First-principles data

crystal; symmetry; theory; magnetization M [μ_B/atom]
Fe3Co2Ir3; R-3m; r²SCAN; 2.06
BNb2; P42/mnm; r²SCAN; 0.00
KBaHgAs; F-43m; r²SCAN+rVV10; 0.00
Al2As5Ga3; C2; HSEsol; 0.00